An O atom (in C5H9O2; bonded to C; accepting an H bond from O) of reacted tBuCOOH (split into C5H9O2 (on Si) and H (on O)) on dehydrated a-SiO2 surface carrying free OH groups (1.4 per nm²) alongside strained, exposed Si atoms (coverage 0.69 × 10¹⁴ cm⁻²) was studied in HSE06 ΔSCF on r²SCAN+rVV10 geometries (remark: its lab check passed, but had no case like this; one small patch, and a learned potential made the glass; the surface is metastable, as it has a lower form; other products may be lower), where its O 1s binding energy (referenced to the vacuum level of the adsorbate-free surface, calibrated to one measured line) equals 538.03 eV and its O 1s core-level shift with respect to the substrate line equals -0.13 eV.